Computed values

amorphous-phase InGaZnO4, O atom (of a hydroxyl; neighbours Ga at 1.92 Å (which has 4 O), Zn at 2.16 Å (5 O); H at 0.975 Å; 0.97 Å from the defect) at interstitial H (charge +1; as a hydroxyl; nearest metals Ga at 2.3 Å, Zn at 2.4 Å, Zn at 2.6 Å, In at 2.8 Å and In at 2.8 Å), broadening = 1 eV, energy calibrated to expt. ZnO peak by r²SCAN with a full core hole (remark: not checked against measurements; a learned potential made the glass; includes a lasting rearrangement of the glass) -> O K-edge σ_abs at peak 1 of 2 1.30 Mb, O K-edge XANES peak height (absolute cross section, 2nd of 2 peaks) 0.55 Mb